{"formula": "thermal ALD of Ru on Ru(0001) from Ru(CH2CHCH2)2(cod), then NH3, then H2", "case": "doses: 10 Pa for 2 s then 100 Pa for 10 s then 100 Pa for 10 s, with 5 s purges, cod: 1,5-cyclooctadiene", "xc": "a mean-field microkinetic model on r2SCAN+rVV10//rev-vdW-DF2 (worse than guessing on published processes)", "remark": "this model missed its lab check; the model has no sink for the precursor's carbon, so any that stays limits growth; no growth of Ru; that may be false, as this functional puts deposition too far uphill", "net Ru GPC at 300 °C [atoms/nm²]": 0.00}